Calculated properties

clean Cu(100) single-crystal surface, ordered monolayer of the thiol C12H26S (R-SH → RS* + ½ H2, R = dodecyl), 5.26 molecules per nm², 2 per cell / BEEF-vdW on rev-vdW-DF2 geometries (remark: this kind of calculation missed its lab check; without the metal adatoms that real thiolates bind; such changes were mostly too negative) / Φ_coated − Φ_uncoated -1.66 eV